DFT results

Compound & Symmetry & Functional & Formation enthalpy [eV/atom] \\
\hline
Ca3IrO5 & P4/mmm & r2SCAN & -2.18 \\